DFT results

luzonite Ga3AlAs4 (P-43m), Bi on Al's site, an ordered alloy
functional: DD-RSH-CAM
d_min(Bi–As), q = +2: 2.67 angstrom
Bi off-site displacement, q = +2: 0.00 angstrom